DFT results

Task: estimate the TPSS result for PtMn3As [P-4m2, #115].
Answer: net magnetic moment 0.00 μB/atom